Computed values

We ran r2SCAN on a neutral phosphorus monovacancy in cubic P1 Ti1 (Fm-3m) (32-site supercell) and found that its density of electronic states g(E) within roughly 0.4 eV on either side of the Fermi level is 0.633 states/eV per atom. When a neutral calcium monovacancy in hexagonal Ca1 Cu1 P1 (P6_3/mmc) (24-site supercell) is calculated with LAK, the density of electronic states g(E) within roughly 0.4 eV on either side of the Fermi level is 0.189 states/eV per atom. We ran PBE on substitutional mercury on the aluminum site (site 2 of 5) in trigonal Al5 Ga1 N5 P1 (P3m1) (site fraction 1/15) and found that its density of electronic states g(E) within roughly 0.4 eV on either side of the Fermi level is 0.029 states/eV per atom. We ran PBE on Sr2NbTiO6 (P4/mmm) and found that its density of electronic states g(E) within roughly 0.4 eV on either side of the Fermi level is 0.203 states/eV per atom. We ran PBEsol on Ta5NbB4 (P4/m) and found that its density of electronic states g(E) within roughly 0.4 eV on either side of the Fermi level is 0.290 states/eV per atom. When a neutral germanium-on-silicon antisite (next to 2 C) in monoclinic C1 Ge3 Si2 (Cm) (36-site supercell) is calculated with PBEsol, the density of electronic states g(E) within roughly 0.4 eV on either side of the Fermi level is 0.100 states/eV per atom. We ran WC on VC (Immm) and found that its density of electronic states g(E) within roughly 0.4 eV on either side of the Fermi level is 0.543 states/eV per atom. We ran vdW-DF2 on orthorhombic Cr2 Hf3 N8 Ti3 (Immm) and found that its density of electronic states g(E) within roughly 0.4 eV on either side of the Fermi level is 0.417 states/eV per atom, its spin polarization near the Fermi level is 3.48 % and its highest spin moment of any atom is 2.613 μ_B. When substitutional zirconium on the tantalum site in monoclinic Mo2 Ta1 W3 (Cm) (16.7% Zr-doped) is calculated with PBEsol (remark: doubtful: the average over energy may be far from the value at the Fermi level itself, and can even change the other way), the density of electronic states g(E) within roughly 0.4 eV on either side of the Fermi level is 0.466 states/eV per atom. We ran PBEsol on rock-salt GdSb and found that its density of electronic states g(E) within roughly 0.4 eV on either side of the Fermi level is 0.333 states/eV per atom, its spin polarization near the Fermi level is -41.58 % and its highest spin moment of any atom is 6.952 μ_B. When trigonal Mo2 Nb2 S1 Se6 Te1 (P3m1) is calculated with LDA, the density of electronic states g(E) within roughly 0.4 eV on either side of the Fermi level is 0.445 states/eV per atom. When BaSrGa8 (C2/m) is calculated with PBE, the density of electronic states g(E) within roughly 0.4 eV on either side of the Fermi level is 0.278 states/eV per atom. We ran PBE on a neutral Si vacancy (site 3 of 5) in W3GeSi5 (Cm) (27-atom cell) and found that its density of electronic states g(E) within roughly 0.4 eV on either side of the Fermi level is 0.328 states/eV per atom. We ran PBE+D3(BJ) on trigonal Br8 Ta3 (P-3m1) (remark: doubtful) and found that its density of electronic states g(E) within roughly 0.4 eV on either side of the Fermi level is 0.248 states/eV per atom. When tetragonal Au1 Si3 Sr1 (I4mm) (with +0.75% equibiaxial strain parallel to (001) in the ordered crystal's frame) is calculated with LDA, the density of electronic states g(E) within roughly 0.4 eV on either side of the Fermi level is 0.276 states/eV per atom. When substitutional titanium on the tantalum site in hexagonal N5 Nb3 Ta2 (P-6m2) (site fraction 1/8) is calculated with r2SCAN+SOC (remark: doubtful), the density of electronic states g(E) within roughly 0.4 eV on either side of the Fermi level is 0.140 states/eV per atom. When Hf3NbN4 (Pm-3m) is calculated with WC, the density of electronic states g(E) within roughly 0.4 eV on either side of the Fermi level is 0.385 states/eV per atom. We ran PBE on a neutral nitrogen monovacancy in orthorhombic C1 N1 Ti4 (Cmmm) (24-site supercell) and found that its density of electronic states g(E) within roughly 0.4 eV on either side of the Fermi level is 0.684 states/eV per atom. When a neutral silicon monovacancy (site 4 of 5) in hexagonal C1 Si5 (P-6m2) (36-site supercell) is calculated with rev-vdW-DF2, the density of electronic states g(E) within roughly 0.4 eV on either side of the Fermi level is 0.196 states/eV per atom. We ran revTPSS on orthorhombic Ag3 Rh1 (Cmmm) and found that its density of electronic states g(E) within roughly 0.4 eV on either side of the Fermi level is 0.665 states/eV per atom. We ran PBE on tetragonal In1 N1 (I4/mmm) (with -0.75% equibiaxial strain applied parallel to (001)) and found that its density of electronic states g(E) within roughly 0.4 eV on either side of the Fermi level is 0.036 states/eV per atom. When N substituting for C (site 1 of 3) in HfTa4C5 (R-3m) (5% N) is calculated with optB86b-vdW, the density of electronic states g(E) within roughly 0.4 eV on either side of the Fermi level is 0.274 states/eV per atom. We ran PBE on monoclinic As2 Cr1 Fe1 Os2 Sb6 (Cm) (remark: doubtful) and found that its density of electronic states g(E) within roughly 0.4 eV on either side of the Fermi level is 0.313 states/eV per atom, its spin polarization near the Fermi level is 5.72 % and its highest spin moment of any atom is 3.094 μ_B. When In substituting for Ta in TaNbSSe3 (P3m1) (1 in 4) is calculated with vdW-DF-cx, the density of electronic states g(E) within roughly 0.4 eV on either side of the Fermi level is 0.593 states/eV per atom. When a 2D form of Hf1 Se4 Ta1 is calculated with PBE, the density of electronic states g(E) within roughly 0.4 eV on either side of the Fermi level is 0.373 states/eV per atom. When Hf substituting for Zr in ZrWC2 (P-6m2) (25% Hf) is calculated with LDA (VWN), the density of electronic states g(E) within roughly 0.4 eV on either side of the Fermi level is 0.577 states/eV per atom. When In substituting for Sn (next to 4 Sn) in Sn5Ge3Si2 (Cm) (1 in 15) is calculated with PBEsol, the density of electronic states g(E) within roughly 0.4 eV on either side of the Fermi level is 0.149 states/eV per atom. When substitutional hafnium on the tantalum site in trigonal Si2 Ta1 (P3_112) (site fraction 1/9) is calculated with SCAN, the density of electronic states g(E) within roughly 0.4 eV on either side of the Fermi level is 0.271 states/eV per atom. We ran PBE on Ta2WMoP4 (Amm2) and found that its density of electronic states g(E) within roughly 0.4 eV on either side of the Fermi level is 0.343 states/eV per atom. When a neutral aluminum-on-molybdenum antisite in hexagonal Al1 C1 Mo1 Ti1 (P-6m2) (32-site supercell) is calculated with LDA, the density of electronic states g(E) within roughly 0.4 eV on either side of the Fermi level is 0.459 states/eV per atom. We ran PBEsol on substitutional germanium on the arsenic site in rhombohedral As1 B1 P1 Tl1 (R3m) (14.3% Ge-doped) and found that its density of electronic states g(E) within roughly 0.4 eV on either side of the Fermi level is 0.179 states/eV per atom. When a neutral vanadium monovacancy (next to 2 C and 3 O) in monoclinic Al3 C4 O4 V3 (Pm) (28-site supercell) is calculated with optB88-vdW, the density of electronic states g(E) within roughly 0.4 eV on either side of the Fermi level is 0.214 states/eV per atom, the spin polarization near the Fermi level is 46.07 %, the total spin moment per cell is 2.461 μ_B and the highest spin moment of any atom is 1.103 μ_B.